| formula | symmetry | case | functional | remark | substitution energy [eV] |
|---|---|---|---|---|---|
| LaRhIn₂ | Cmcm, No. 63 | Ru_Rh, 1/8 substitution | HSE06 hybrid DFT | - | 1.10 |
| Mo₃VS₄Te₄ | Pm, No. 6 | I_Te (site 3 of 4), 1/8 substitution | BEEF-vdW | doubtful: it includes the strain energy of another functional's geometry | 0.83 |